DFT results

Within HSE06, K2Zn(SeO4)2·6H2O in P21/c is found to have a theoretical smallest valence-to-conduction band separation at the same k-point of 6.07 eV and a theoretical electronic band gap Eg with SOC included of 6.05 eV.
monoclinic Rb3Pu(PO4)2 in C2/m, #12 was studied in HSE06, where its theoretical smallest valence-to-conduction band separation at the same k-point equals 3.86 eV.